With DFT-r2SCAN, we obtain for AlLaZn$_3$ in I4mm a cell parameter a of 4.343 angstrom, a unit-cell edge length c of 10.45 angstrom, a crystal density of 6.099 g/cc, a mean nearest-neighbour (NN) spacing of 2.689 angstrom, a minimum first-shell coordination distance d$_{min}$ of Al of 2.515 angstrom and a maximum first-shell bond length around aluminum of 2.570 angstrom.
Calculations on CsNa2VSe4 in I-42m with rSCAN (remark: doubtful: it includes the strain energy of another functional's geometry) yield a formation energy per atom of -1.13 eV atom⁻¹.
Calculations on C$_2$N$_4$Ti$_3$Zr$_3$ in Pmm2 (+2.4% uniaxial strain along [010]) with DFT-r2SCAN yield a DOS within ~0.4 eV of E$_F$ of 0.340 states/eV per atom, a strain-induced change in total energy of 8.859 meV atom⁻¹ and an axial stress under uniaxial loading (tensile positive) of 10.27 GPa.
With rev-vdW-DF2, we obtain for PtSSe in R3m (R3m order with 12% unlike pairs) a V/N of 20.5 Å^3/atom.